Simulation summary

Within LAK on r2SCAN geometries, a Zn atom (bonded to 4 O; 2.43 Å from the defect) at interstitial H (charge -1; as a hydroxyl; nearest metals Zn at 2.4 Å, In at 2.5 Å, In at 2.5 Å, In at 2.6 Å and Ga at 2.9 Å) in low-density amorphous structure of InGaZnO₄ at 5.53 grams per cubic centimetre (remark: such values missed their lab check; a learned potential made the glass; it may ionize in a larger cell; metals trap two of the electrons, and in HSE06 such forms are almost never as stable as charge +1) is found to have a quadrupole coupling C_Q of ⁶⁷Zn of -25.2 MHz.